DFT results

alpha-cristobalite SiO2 (space group P41212) was studied in r²SCAN, where its rms displacement along one axis at 0 K (Si) equals 0.044 Å and its rms displacement along one axis at 0 K (O) equals 0.063 Å.
monoclinic Ba5AuI5 (space group C2/m) was studied in r2SCAN+rVV10, where its rms displacement along one axis at 0 K (Ba) equals 0.046 Å, its rms displacement along one axis at 0 K (Au) equals 0.042 Å and its rms displacement along one axis at 0 K (I) equals 0.054 Å.
trigonal Sr3MnTi2O9 (space group P-3m1) was studied in r2SCAN+U, where its rms displacement along one axis at 0 K (Sr) equals 0.040 Å, its rms displacement along one axis at 0 K (Mn) equals 0.033 Å, its rms displacement along one axis at 0 K (Ti) equals 0.037 Å and its rms displacement along one axis at 0 K (O) equals 0.058 Å.
Within r2SCAN+rVV10, cubic ZnCr2Te4 (space group Fd-3m) is found to have a rms displacement along one axis at 0 K (Zn) of 0.048 Å, a rms displacement along one axis at 0 K (Cr) of 0.043 Å and a rms displacement along one axis at 0 K (Te) of 0.037 Å.
Within r²SCAN, fergusonite TbNbO4 is found to have a rms displacement along one axis at 0 K (Tb) of 0.030 Å, a rms displacement along one axis at 0 K (Nb) of 0.032 Å and a rms displacement along one axis at 0 K (O) of 0.056 Å.
NbSeI (space group R3m) was studied in r2SCAN+rVV10, where its rms displacement along one axis at 0 K (Nb) equals 0.036 Å, its rms displacement along one axis at 0 K (Se) equals 0.041 Å and its rms displacement along one axis at 0 K (I) equals 0.038 Å.
Within r2SCAN+U, KNaMnO2 (space group Cccm) is found to have a rms displacement along one axis at 0 K (K) of 0.067 Å, a rms displacement along one axis at 0 K (Na) of 0.064 Å, a rms displacement along one axis at 0 K (Mn) of 0.045 Å and a rms displacement along one axis at 0 K (O) of 0.065 Å.
monoclinic Ba2ZnO3 (space group C2/c) was studied in r²SCAN, where its rms displacement along one axis at 0 K (Ba) equals 0.038 Å, its rms displacement along one axis at 0 K (Zn) equals 0.041 Å and its rms displacement along one axis at 0 K (O) equals 0.065 Å.
Within r²SCAN, cubic Ag3(SeO4)F (space group P-43m) is found to have a rms displacement along one axis at 0 K (Ag) of 0.058 Å, a rms displacement along one axis at 0 K (Se) of 0.044 Å, a rms displacement along one axis at 0 K (O) of 0.074 Å and a rms displacement along one axis at 0 K (F) of 0.078 Å.
SrMn(BO3)2 (space group R-3) was studied in r2SCAN+U, where its rms displacement along one axis at 0 K (Sr) equals 0.041 Å, its rms displacement along one axis at 0 K (Mn) equals 0.035 Å, its rms displacement along one axis at 0 K (B) equals 0.051 Å and its rms displacement along one axis at 0 K (O) equals 0.055 Å.
Within r²SCAN, cubic Mg4P6ON12 (space group I-43m) is found to have a rms displacement along one axis at 0 K (Mg) of 0.051 Å, a rms displacement along one axis at 0 K (P) of 0.037 Å, a rms displacement along one axis at 0 K (O) of 0.055 Å and a rms displacement along one axis at 0 K (N) of 0.050 Å.
Within r2SCAN+U, orthorhombic MoPO4 (space group Cmcm) is found to have a rms displacement along one axis at 0 K (Mo) of 0.032 Å, a rms displacement along one axis at 0 K (P) of 0.038 Å and a rms displacement along one axis at 0 K (O) of 0.054 Å.